formula  space group  case  functional  remark  result
Ge₄SeS₃  P-1  potassium incorporated on the germanium sublattice, atomically ordered alloy, substitution at the 2i Wyckoff site, 3 neighbouring S atoms, average site–S distance 2.44 Å  HSE06 + a hydrogenic model with r2SCAN's band mass  not checked against measurements  transition level above valence band (0/-1) 0.04 eV; transition level below conduction band (0/-1) 1.59 eV
aluminum interstitial in amorphous As₂Se₃  -  lowest-energy site per supercell, averaged over supercells  PBEsol on r2SCAN geometries  not checked against measurements; a learned potential made the glass; the guest binds to a flaw of the glass in some cells; a charge between them is left out, as it didn't stay on the guest  transition level above valence band (+3/+1) 0.00 eV
nickel interstitial in amorphous As₂Se₃  -  lowest-energy site per supercell, averaged over supercells  DD-PBE0 on r2SCAN geometries  not checked against measurements; a learned potential made the glass; the guest binds to a flaw of the glass in some cells  transition level above valence band (+2/+1) 0.30 eV; transition level above valence band (+1/0) 0.66 eV; transition level above valence band (0/-1) 1.40 eV
cassiterite (tin dioxide)  -  copper incorporated on the tin sublattice, spin state with total moment 2 μB for defect charge -1 and 1 μB for defect charge -2  HISS  this method missed its lab check  transition level above valence band (-1/-2) 2.61 eV; transition level below conduction band (-1/-2) 1.44 eV
2H-molybdenum diselenide  P6₃/mmc  tungsten interstitial  HSE06 hybrid DFT  a lower state may be missing; spin-orbit coupling matters here, and is left out; less sure for a partly filled d or f shell; this method missed its lab check  transition level above valence band (+3/+2) 0.47 eV; transition level below conduction band (+3/+2) 0.95 eV; transition level above valence band (+2/0) 0.60 eV; transition level below conduction band (+2/0) 0.81 eV
wurtzite AlN  P63mc  O on N's site next to S on N's site, in its lowest form at each charge  DD-r2SCAN  the pair may not be bound; its two charges lie on unlike sites or axes; not checked against measurements  transition level above valence band (+2/0) 4.94 eV; pressure coefficient of the transition level's height above the valence band (+2/0) 17 meV/GPa; pressure coefficient of the transition level's depth below the conduction band (+2/0) 27 meV/GPa
wurtzite zinc oxide  -  indium incorporated on the zinc sublattice paired with a missing zinc atom, ground-state configuration in each charge state  HSE06 hybrid DFT  not checked against measurements  transition level above valence band (0/-1) 0.85 eV; pressure coefficient of the transition level's height above the valence band (0/-1) -13 meV/GPa; pressure coefficient of the transition level's depth below the conduction band (0/-1) 29 meV/GPa
Zn₄SeS₃  P-43m  lithium interstitial, ordered alloy  r2SCAN with HSE06 band edges + a hydrogenic model with r2SCAN's band mass  a lower state may be missing; the host's gap may be too narrow  transition level above valence band (+1/0) 3.00 eV; transition level below conduction band (+1/0) 0.03 eV
ordered inverse spinel zinc orthostannate  P4₁22  carbon interstitial  HSE06 hybrid DFT  a lower state may be missing; the host's gap may be too narrow; this method missed its lab check  transition level above valence band (+4/+2) 2.17 eV; transition level below conduction band (+4/+2) 1.14 eV; transition level above valence band (+2/0) 3.05 eV; transition level below conduction band (+2/0) 0.26 eV
tetragonal BaTiO3  P4mm  Y on Ti's site  r2SCAN with HSE06 band edges + a polaron self-interaction correction  the perfect host is probably unstable at 0 K; the carriers may be the host's own; a charge may not be stable; less sure for a partly filled d or f shell; the host's gap is unsure; the carriers probably lie mostly on the host's atoms; this method missed its lab check  transition level above valence band (+1/0) 0.19 eV; transition level below conduction band (+1/0) 3.12 eV
4H-SiC  P63mc  Ga on Si's site next to Ga on Si's site, in its lowest form at each charge  HSE06 hybrid DFT  the pair may not be bound; not checked against measurements  transition level above valence band (-1/-2) 1.09 eV; pressure coefficient of the transition level's height above the valence band (-1/-2) 4 meV/GPa; pressure coefficient of the transition level's depth below the conduction band (-1/-2) -2 meV/GPa
macedonite (lead titanate)  -  nickel incorporated on the titanium sublattice  r2SCAN with HSE06 band edges  less sure for a partly filled d or f shell; a charge may not be stable; the host's gap is unsure; this method missed its lab check  transition level above valence band (+1/0) 0.15 eV; transition level below conduction band (+1/0) 2.90 eV; transition level above valence band (0/-1) 0.24 eV; transition level below conduction band (0/-1) 2.81 eV
cuprite cuprous oxide  -  niobium incorporated on the copper sublattice  HSE06 hybrid DFT  spin-orbit coupling matters here, and is left out; less sure for a partly filled d or f shell  transition level above valence band (+1/0) 0.91 eV; transition level below conduction band (+1/0) 1.13 eV; transition level above valence band (0/-1) 1.83 eV; transition level below conduction band (0/-1) 0.20 eV
c-boron nitride  -  beryllium incorporated on the boron sublattice paired with a missing boron atom, ground-state configuration in each charge state  r2SCAN meta-GGA  the pair may not be bound; not checked against measurements  transition level above valence band (-1/-2) 2.18 eV; pressure coefficient of the transition level's height above the valence band (-1/-2) 4 meV/GPa; pressure coefficient of the transition level's depth below the conduction band (-1/-2) -1 meV/GPa
interstitial Ag atom in organosilicate glass (SiCOH) with a single methyl group per Si  -  lowest-energy site per supercell, averaged over supercells  r2SCAN meta-GGA  not checked against measurements; the glass is a bond-switching model  transition level above valence band (+1/0) 3.38 eV; transition level above valence band (0/-1) 4.25 eV
B-Nb2O5  C2/c  Rh on Nb's site  HSE06 hybrid DFT  less sure for a partly filled d or f shell; a charge may not be stable; the host's gap is unsure  transition level above valence band (0/-1) 1.81 eV; transition level below conduction band (0/-1) 2.28 eV; transition level above valence band (-1/-2) 1.85 eV; transition level below conduction band (-1/-2) 2.23 eV
MgZnSe₂  P-4m2  chlorine incorporated on the selenium sublattice, ordered alloy  r2SCAN+rVV10 with HSE06 band edges + a hydrogenic model with r2SCAN's band mass  the host's gap may be too narrow; this method missed its lab check  transition level above valence band (+1/0) 2.90 eV; transition level below conduction band (+1/0) 0.04 eV
gallium adatom on a free-standing trigonal-prismatic (2H) WSe₂ monolayer  -  -  r2SCAN+rVV10  such values missed their lab check  transition level above valence band (+1/0) 1.26 eV; transition level below conduction band (+1/0) 0.44 eV; transition level relative to the vacuum level (+1/0) -4.08 eV; transition level above valence band (0/-1) 2.00 eV; transition level below conduction band (0/-1) -0.30 eV; transition level relative to the vacuum level (0/-1) -3.35 eV
zinc-blende ZnTe  -  strontium incorporated on the zinc sublattice  HSE06 hybrid DFT  spin-orbit coupling matters here, and is left out; a charge may not be stable  transition level above valence band (+2/0) 0.14 eV; transition level below conduction band (+2/0) 2.18 eV
β-gallium oxide  -  calcium incorporated on the gallium sublattice paired with titanium incorporated on the gallium sublattice, ground-state configuration in each charge state  HSEsol  not checked against measurements  transition level above valence band (+1/0) 0.45 eV; pressure coefficient of the transition level's height above the valence band (+1/0) 11 meV/GPa; pressure coefficient of the transition level's depth below the conduction band (+1/0) 33 meV/GPa
InAl3As4  P-43m  interstitial Cl, an ordered alloy  G0W0 from r2SCAN + r2SCAN relaxation energies  a lower state may be missing; not converged with the cell's size; not checked against measurements  transition level above valence band (+1/-1) 1.01 eV
interstitial Rh in low-density vitreous SiO₂  -  lowest-energy site per supercell, averaged over supercells  DD-PBE0 on r2SCAN geometries  not checked against measurements; the glass is a bond-switching model  transition level above valence band (+2/+1) 3.18 eV; transition level above valence band (+1/0) 7.07 eV; transition level above valence band (0/-1) 8.25 eV
HfZrO₄ (HZO)  P-1  potassium interstitial, ordered alloy  G0W0 from r2SCAN + r2SCAN relaxation energies  a lower state may be missing; the host's gap may be too narrow; the carriers probably lie mostly on the host's atoms; not converged with the cell's size; not checked against measurements  transition level above valence band (+1/0) 5.06 eV
PbZrO3  Pbam  interstitial Mn  r2SCAN with HSE06 band edges  a lower state may be missing; less sure for a partly filled d or f shell; the host's gap is unsure  transition level above valence band (+4/+3) 0.73 eV; transition level below conduction band (+4/+3) 3.12 eV; transition level above valence band (+3/+2) 2.51 eV; transition level below conduction band (+3/+2) 1.34 eV